Calculated properties

r²SCAN run on Rh2FeSe6 (C2/m) (remark: doubtful: it includes the strain energy of another functional's geometry) finished: ΔEf = -0.4 eV per atom
r²SCAN run on NbCo (Pmma) finished: ΔEf = 0.0 eV per atom
MACE-MPA-0 (machine-learned potential) run on V4WRu (P4/mmm) finished: ΔEf = -0.2 eV per atom
LDA run on ordered Hf0.5Ti0.5SSe (P2/m) (remark: doubtful: it includes the strain energy of another functional's geometry) finished: ΔEf = -1.4 eV per atom
LDA run on CrVO4-type aluminium orthophosphate (remark: doubtful: it includes the strain energy of another functional's geometry) finished: ΔEf = -2.9 eV per atom; vs expt.: AlPO4 (phase not stated): formation enthalpy = -1733.8 kJ/mol (single crystal, 298 K)
HSE06 run on VWSi2C4 (P3m1) (remark: doubtful: it includes the strain energy of another functional's geometry) finished: ΔEf = 0.1 eV per atom
OFR2 run on HfTiCu (P4/nmm) (remark: doubtful: it includes the strain energy of another functional's geometry) finished: ΔEf = -0.1 eV per atom
r²SCAN run on Ca3LaSe4 (Cmmm) finished: ΔEf = -2.3 eV per atom
GGA-PBEsol run on RuRhAl4 (Cmmm) finished: ΔEf = -0.7 eV per atom
WC run on CaFe4Sb12 skutterudite (remark: doubtful: it includes the strain energy of another functional's geometry) finished: ΔEf = -0.2 eV per atom
AM05 run on CuCr5Se8 (F-43m) (remark: doubtful: it includes the strain energy of another functional's geometry) finished: ΔEf = -0.4 eV per atom
vdW-DF-cx run on MgLu2SiSe6 (R-3) (remark: doubtful: it includes the strain energy of another functional's geometry) finished: ΔEf = -1.2 eV per atom
LDA run on Au2ZnO4 (Fd-3m) (remark: doubtful: it includes the strain energy of another functional's geometry) finished: ΔEf = -0.3 eV per atom
r²SCAN run on Ba2Al3FeO8 (P3) finished: ΔEf = -3.0 eV per atom
mBEEF run on PdAuGa2 (P4/mmm) finished: ΔEf = -0.4 eV per atom
GGA-PBEsol run on FeCoIn (P63/mmc) finished: ΔEf = 0.2 eV per atom